cyclo[CH2CH2CH2CH2CH2] adsorbed on Rh(100) | rev-vdW-DF2 | longest C-C bond length within the adsorbate 1.55 Å
gaseous Ru(CO)4 | PBE0-D3(BJ) | dipole moment 0.98 D
the reactant complex of the gas-phase protolysis Mo(CH3O)2Cl3 + CH3OH → Mo(CH3O)3Cl2 + HCl, doublet | ωB97X-D3(BJ) | entropy at 298 K and 1 bar relative to the separated reactants -173.5 J/(mol K) | total Hirshfeld charge on the first reactant's atoms -0.19 e | net spin population on the first reactant's atoms 0.98
hydroxylated monoclinic HfO2(-111), with 2.3 terminal OH and 2.3 bridging OH per nm², band of the symmetric C-H stretch of CH3 bonded to In (2 modes per cell) at the reacting site after the step O-H* + InMe3 → O-InMe2* + CH4, 1.3 nm² cell | r²SCAN+rVV10 (remark: such values missed their lab check in r2SCAN+rVV10; noisy force constants; the product may have lower forms) | harmonic wavenumber (intensity-weighted mean) 3016 cm-1 | anharmonic wavenumber (Morse estimate) 2888 cm-1 | harmonic wavenumber with D in place of H 2163 cm-1
clean AlSb(110), neutral Be atom on Al's site, 1.61 nm² cell | r²SCAN+rVV10 | mean length of the Be atom's bonds to the host (in the top atomic layer) 2.43 Å | mean length of the Be atom's bonds to the host (in the second atomic layer) 2.48 Å | mean length of the Be atom's bonds to the host (in the third atomic layer) 2.49 Å | mean length of the Be atom's bonds to the host (in the fourth atomic layer) 2.49 Å | mean length of the Be atom's bonds to the host (in the sixth atomic layer) 2.49 Å
Ge(110) with one F on each top Ge atom, etch step Cl2(g) → Cl (on its neighbour Ge) + Cl (on the site's own Ge), with the surface's Ge-Ge (the named bond) parted (the first reaction of Cl2 near the Ge-Ge chain bond of (*Ge)(*GeF)GeF2; once the site has reacted with 1 F2), 1.36 nm² surface cell | r²SCAN+rVV10 (remark: this method missed its lab check on barriers; another bond may react more easily) | activation barrier (from the adsorbed state) 0.37 eV | transition-state energy (relative to the separated reactants) 0.02 eV | reverse barrier 2.54 eV | overall barrier (largest rise from any state to a later one) 0.37 eV
a single Ti adatom at a close-packed step of Al(100) | r²SCAN+rVV10 (remark: this method missed its lab check on metal adatoms; the adatom is metastable, as it's lower once it enters or rearranges the surface) | adsorption energy at the step's foot, from the free atom (negative if bound) -3.947 eV
zirconium silicide ZrSi2 (Cmcm, #63), phosphorus interstitial (P_i), other low-lying configuration, P substitutes for a kicked-out Si, 3 Si and 4 Zr nearest neighbours, Si sublattice distorted, 0.36 Å off nearest ideal Si site | r2SCAN | vibrational energy ħω of P in the fixed host (lowest of three modes) 28 meV | vibrational energy ħω of P in the fixed host (middle of three modes) 29 meV | vibrational energy ħω of P in the fixed host (highest of three modes) 41 meV
heavily doped InSb (F-43m) with 1.56% substitution of In by Zn ([Zn] = 2.3×10²⁰ cm⁻³), periodic dopant array, charge state q = 0, cell fixed to the undoped r2SCAN+rVV10 lattice, no SOC | r2SCAN (remark: the same calculation in HSE06 missed its lab check) | calculated change in the band gap (undoped host with as many holes in jellium) 0.002 eV | rise of the absorption edge (undoped host with as many holes in jellium) 0.259 eV | optical effective mass (undoped host with as many holes in jellium) 0.365 m_e | unscreened plasma energy (undoped host with as many holes in jellium) 0.922 eV
Ru(acac)2(CO)2* → Ru(acac)(CO)2* + acac* step on Ru(10-15) with 8.9 H per 100 Å² preadsorbed, 1.69 nm² cell, acac: acetylacetonate | r²SCAN+rVV10//rev-vdW-DF2 (remark: the same calculation in rev-vdW-DF2 missed its lab check on clean surfaces' barriers; the barrier may be too high, as the path starts above the reactants' lowest state; any barrier to entering the layer is left out; DFT didn't follow the whole path) | energy of the transition state relative to the gas-phase reactant -2.72 eV
reaction Co(iPr-amd)2* → Co(CH3CH(CH2)NC(CH3)NCH(CH3)CH3)(iPr-amd)* + H* on Co/Si-terminated CoSi(100) precovered with 2.6 CH3 per nm², 1.56 nm² cell, iPr-amd: N,N'-diisopropylacetamidinate | RPBE//rev-vdW-DF2 (remark: a bond is so stretched that an adsorbate may be little more than its pieces; may be bound too weakly, as this method favours another spin; the reactant is unbound in this method, so this means little) | activation barrier from the adsorbed reactant 1.16 eV
a-InGaZnO (In:Ga:Zn = 3:2:1), In atom (with a share of the trapped electrons; neighbours O at 2.11, 2.12, 2.21, 2.48 and 2.48 Å; nearest metal In at 3.02 Å; 4.49 Å from the defect) at an O vacancy holding one H (charge -1; as H on metal; the missing O was bonded to 2 In, 1 Ga and 1 Zn; nearest metals Zn at 1.8 Å, Ga at 2.0 Å, In at 2.2 Å, In at 2.6 Å and In at 3.3 Å) | r2SCAN (remark: not checked against measurements; a learned potential made the glass; it may ionize in a larger cell; metals trap two of the electrons, and in HSE06 such forms are almost never as stable as charge +1; includes a lasting rearrangement of the glass; without the cell's charged background, about 0.2 eV higher per unit of positive charge; with the core hole its sign may differ) | initial-state In 1s binding-energy shift (relative to its element's mean in the defect-free film) 0.11 eV | initial-state In 1s binding-energy shift (relative to the same atom without the defect) 0.44 eV
amorphous InGaZnO4 surface carrying 6.9 × 10¹⁴ OH/cm², band of the O-H stretch of OH bonded to Ga (one mode per cell) at the reacting site before the step O-H* + TiCl4 → O-TiCl3* + HCl, cell area 1.2 nm² | rev-vdW-DF2 (remark: such values missed their lab check in r2SCAN+rVV10; one small patch, and a learned potential made the glass) | harmonic wavenumber 3670 cm-1
wurtzite BeO with 41.7% Zn on the cation sublattice, σ = 0, Be28Zn20O48 SQS (one configuration), lowest path found for P reversal of 48 f.u., no constraint on the path | LDA (remark: not checked against measurements) | switching barrier 54.2 meV per formula unit
cubic diamond (C), magnesium–aluminum complex (Mg_C–Al_C), charge 0, spin 1/2, about Cs symmetry, nucleus: C with 3 C at 1.50 to 1.53 Å and 1 Al at 1.93 Å, with the most spin, mean of 2 alike | HSE06 | isotropic ¹³C hyperfine coupling a 69.0 MHz | axial ¹³C hyperfine coupling b (A∥ = a + 2b) 28.8 MHz | net spin on the atom (in its Voronoi cell) 0.243 electrons | net s spin on the atom (in its PAW sphere) 0.015 electrons | net p spin on the atom (in its PAW sphere) 0.155 electrons
CHOH on Mo(110) with 5.3 preadsorbed I atoms per nm², surface cell area 1.12 nm² | optB88-vdW//rev-vdW-DF2 (remark: the same calculation in rev-vdW-DF2 missed its lab check on clean surfaces; an adsorbed state may be short-lived) | change in adsorption energy from the clean surface (positive if weaker) 0.69 eV